Computed values

Formula & Symmetry & Case & Method & Result \\
\hline
Gd2Mo2O7 & Fd-3m & -0.5% uniaxial strain along [001] & PET-OMat-S (machine-learned potential) & volume 13.0 Å³/atom \\
YInGa2Al2P6 & Cm & -1.6% biaxial strain in the (010) plane & PBEsol & lattice constant a 14.66 Å; lattice constant b 4.027 Å; lattice constant c 9.406 Å; density 3.639 g/cm³; mean distance to the nearest neighbour 2.376 Å; shortest distance from Al to its first shell of neighbours 2.317 Å \\